DFT results

MoTaS2Se2 (P-6m2), +1.6% biaxial strain in the (0001) plane, other dimensions held / r²SCAN+D3(BJ) / nearest-neighbor distance averaged over all atoms: 2.508 Å / distance from tantalum to the closest atom in its first coordination shell: 2.478 Å / distance from Ta to its farthest first-shell neighbor: 2.478 Å
Hf4CB (I41md), on the lattice of Hf4CN / r²SCAN+rVV10 / DOS within ~0.4 eV of EF: 0.662 states/eV per atom
CaIrCoSi₂ (C2, monoclinic) / PBEsol / average volume per atom: 16 Å³/atom
VCo3 (P63/mmc), +1.5% biaxial strain in the (0001) plane / r2SCAN / (0001) out-of-plane strain: -0.731 %
CaC₂ (calcium dicarbide) (P1̄, triclinic) / GW (G0W0@PBE) / theoretical band gap: 3.2 eV
VNb₂CN₂ (P3̄m1, trigonal), at the lattice parameters of TaNb₂CN₂ / AM05 / theoretical band gap: 0.0 eV
V2IrCo (R-3m) / r2SCAN (remark: not the ground state; doubtful) / bulk modulus B: 222 GPa
CsHfSb (P4/nmm, tetragonal) / r²SCAN+rVV10 (remark: doubtful: it includes the strain energy of another functional's geometry) / formation energy from the elements: -0.4 eV/atom
Hf3PtS7Se (P3m1) / rev-vdW-DF2 / elastic stiffness constant C33: 38.19 GPa / elastic stiffness constant C44: 13.79 GPa / ν_VRH: 0.215
Pt₂In (P6₃/mmc, hexagonal) / LDA / theoretical band gap: 0.0 eV
HfTi₄MoSi₄ (P4/m, tetragonal), uniaxially strained by +2.4% along [110] / MACE-MPA-0 (machine-learned potential) / average volume per atom: 16 Å³/atom
Ba₃CaIr₂O₈ (P3̄m1, trigonal) / MACE-MPA-0 (machine-learned potential) / lowest zone-center optical phonon frequency (negative if imaginary): -128.3 cm-1